Simulation summary

Formula; Symmetry; System; Functional; Largest shift of a host atom [Å]
tetragonal Li₅ScN₂Te; P4/mmm; neutral scandium self-interstitial, 36-atom cell; DFT-LDA; 0.782
cubic Al; Fm-3m; neutral oxygen in an interstitial position, 27-atom cell; GGA-PBEsol; 0.132
Zn2SiO4; I-42d; neutral O vacancy, 28-atom cell; GGA-PBEsol; 0.342
rock-salt PbSe; -; neutral hydrogen in an interstitial position, 32-atom cell; GGA-PBE; 0.285
TlBiS2; R-3m; neutral S interstitial, under +1.5% of biaxial strain in the (0001) plane, 28-atom cell; GGA-PBE; 0.755
tetragonal Hf₂GaSb₃; P-4m2; neutral boron in an interstitial position, 24-atom cell; GGA-PBEsol; 0.285
orthorhombic perovskite BaTiO₃; -; neutral vacancy on the oxygen sublattice (next to 1 Ti), 30-atom cell; GGA-PBE; 0.333
tetragonal ordered Hf₀.₅Zr₀.₅O₂; I4₁/a; neutral zirconium self-interstitial, 24-atom cell; r²SCAN; 0.230
orthorhombic ordered PtGe₀.₂₅Si₀.₇₅; Pmc2₁; neutral nitrogen in an interstitial position, 32-atom cell; GGA-PBEsol; 0.652
rhombohedral AlCl₃; R-3c; neutral aluminum self-interstitial, 32-atom cell; GGA-PBE; 1.144
orthorhombic CoAgCu₂; Pmm2; neutral carbon in an interstitial position, 32-atom cell; GGA-PBEsol; 0.380
fluorite-type Al₂Cu; -; neutral nitrogen in an interstitial position, 24-atom cell; GGA-PBEsol; 0.341